DFT results

LAK on r2SCAN geometries gives an O atom (bonded to 1 Ga and 3 Zn at 1.95 to 2.15 Å) in InGaZnO₄ (amorphous, quench rate = 270 K/ps) (defect-free, quenched sample 5) (remark: such values missed their lab check; a learned potential made the glass) a ¹⁷O quadrupolar coupling constant C_Q of -3.23 MHz.